First-principles data

Ruddlesden–Popper Sr3Ru2O7 [I4/mmm]; DFT (r2SCAN); spin polarization of the current: -71 %
Ag3Ga5 [Imm2]; DFT (r2SCAN); Ag–Ga nearest-neighbor distance: 2.74 Å; d_NN(Ga–Ga): 2.74 Å
Ba3Pd4Ge4 [Immm]; DFT (r2SCAN); reflectance dip wavelength: 440 nm; reflectance at the dip: 30 %
hexagonal RhB; DFT (r2SCAN); elastic constant C11: 456 GPa; elastic constant C12: 219 GPa; elastic constant C13: 251 GPa; elastic constant C33: 327 GPa; elastic constant C44: 162 GPa
LaNi5Sn2 [Immm]; DFT (r2SCAN); La-site V_zz: -10.4 ×10²¹ V/m²; La-site field-gradient asymmetry parameter: 0.93; magnitude of the La quadrupole coupling constant: 52.0 MHz; highest nuclear quadrupole resonance frequency of lanthanum: 10.1 MHz; Sn-site V_zz: -13.1 ×10²¹ V/m²; Sn-site field-gradient asymmetry parameter: 0.30
Mg3In5 [I4/mmm]; DFT (r2SCAN); real permittivity ε′ at 633 nm: -35; ε″(633 nm): 22
Fe2Co2NiIrGa2 [P-4m2]; DFT (r2SCAN); magnetisation μ_0M: 1.25 T; Fermi-level spin polarization: -11 %
V2Pd2Pt [Cmmm]; DFT (r2SCAN); density of electronic states at ε_F: 0.80 per eV per atom
NaUZrSe4 [Imma]; r²SCAN+rVV10; N(E_F) with SOC: 0.30 per eV per atom
Mg16Al12Sn [Cm]; DFT (r2SCAN); E_f: -0.01 eV atom⁻¹
La2Fe12Si7 [P-6]; DFT (r2SCAN); Fe–Si nearest-neighbor distance: 2.30 Å; La–Fe nearest-neighbor distance: 2.93 Å; La–Si nearest-neighbor distance: 3.03 Å
C26H22Cu3N8O10 [P-1]; r²SCAN+rVV10; valence band edge splitting ΔE_v between spin channels: 0.00 eV; opposite-spin conduction band edge above the CBM: 0.26 eV
Sc5Mg4Au [P4/mmm]; DFT (r2SCAN); volume-normalised absorption cross-section of a small spherical particle in water over 400–700 nm: 24 μm²/μm³; volume-normalised absorption cross-section of a small spherical particle in water over 700–1350 nm: 7.5 μm²/μm³
RbIn5S8 [C2/m]; DFT (r2SCAN); ⟨V_Bader⟩(Rb): 29.1 Å^3; ⟨V_Bader⟩(In): 15.8 Å^3; ⟨V_Bader⟩(S): 28.8 Å^3
Lu5Mg24 [I-43m]; DFT (r2SCAN); E_f: -0.03 eV atom⁻¹
CaYAgSe3 [Cmcm]; DFT (r2SCAN); m_h* (∥ c): 0.36 m0; effective mass of holes in the a direction: 1.4 m0; m_h* (∥ b): 1.9 m0
Rh6CuGa5 [Cmmm]; DFT (r2SCAN); electron occupation of the 4d subshell per rhodium atom: 8.4; occupied Rh 4d band center relative to the Fermi level: -2.79 eV; electron occupation of the 3d subshell per copper atom: 9.7; occupied Cu 3d band center relative to the Fermi level: -2.41 eV; electron occupation of the 4s subshell per gallium atom: 1.0; occupied Ga 4s band center relative to the Fermi level: -7.85 eV
C6H7BrO4 [P21]; r²SCAN+rVV10; m_h* (∥ b): 3.0 m0; hole effective mass m_h* at 15° from [100]: 8.1 m0
Sc2Fe5SnB2 [P4/mbm]; DFT (r2SCAN); Fe–B nearest-neighbor distance: 2.14 Å; Sc–B nearest-neighbor distance: 2.60 Å; Fe–Sn nearest-neighbor distance: 2.73 Å
Na2MgTeS4 [Imma]; DFT (r2SCAN); m*_DOS (electrons): 0.58 m0; effective density of states for electrons at T = 300 K: 1.1e+19 cm⁻³; energy separation to the next conduction band: 0.99 eV; hole effective mass: 0.82 m0; m_h* (DOS): 1.0 m0; effective density of states in the valence band at 300 K: 2.5e+19 cm⁻³
SrIn2Si2O8 [P21/c]; hybrid DFT (HSE06); calculated band gap: 4.41 eV
C11H15NO2 [P21]; hybrid DFT (HSE06); calculated min. direct gap: 5.35 eV; calculated E_gap with SO coupling: 5.31 eV
BaYNi2P2 [P-3m1]; DFT (r2SCAN); reflectivity at 450 nm: 30 %; reflectivity at 550 nm: 35 %; reflectivity at 633 nm: 52 %; reflectivity at 650 nm: 53 %
NaVMo2O8 [C2/m]; hybrid DFT (HSE06); largest sphere-integrated V moment magnitude: 1.52 μB
CaLa2Al [P4/mmm]; DFT (r2SCAN); real permittivity ε′ at 633 nm: -7.9; ε″(633 nm): 16
NaTl3Mn2Br9 [P-3m1]; r²SCAN+U+rVV10; E_f: -1.08 eV atom⁻¹
NdOCl [P4/nmm]; DFT (r2SCAN); elastic constant C11: 156 GPa; elastic constant C12: 53.0 GPa; elastic constant C13: 61.6 GPa; elastic constant C33: 103 GPa; elastic constant C44: 33.9 GPa; elastic constant C66: 61.5 GPa
Cs2TcP2 [Ibam]; r²SCAN+rVV10; ⟨V_Bader⟩(Cs): 38.4 Å^3; ⟨V_Bader⟩(Tc): 18.4 Å^3; ⟨V_Bader⟩(P): 33.0 Å^3
K2LiCuH4 [Fddd]; r²SCAN shifted to the HSE06 gap; photon energy at which the direct absorption coefficient reaches 1 μm⁻¹: 3.52 eV; calculated absorption onset relative to the band gap: 0.39 eV; photon energy at which the direct absorption coefficient reaches 10 μm⁻¹: 3.90 eV; direct absorption coefficient at 589 nm: 0.00 per μm; photovoltaic efficiency limit of a 0.5 μm film from direct optical transitions: 1.2 %
MgTaIr2 [Pmmm]; DFT (r2SCAN); Fermi-level DOS projected onto Ta 5d orbitals (per eV per Ta atom): 0.84; Fermi-level DOS projected onto Ir 5d orbitals (per eV per Ir atom): 0.34
SrHg2In2 [I4/mmm]; DFT (r2SCAN); calculated band gap: 0.00 eV
spinel Y2MgTe4; r²SCAN shifted to the HSE06 gap+SOC; direct absorption coefficient at 589 nm: 0.91 per μm; photovoltaic efficiency limit of a 0.5 μm film from direct optical transitions: 10.7 %